First-principles data

EuO in #225, +0.5% uniaxial deformation along [111]; DFT (LDA) (remark: doubtful); density of electronic states g(E) within roughly 0.2 eV on either side of the Fermi level: 0.755 states/eV per atom; spin polarization P close to the Fermi level: 82.19 %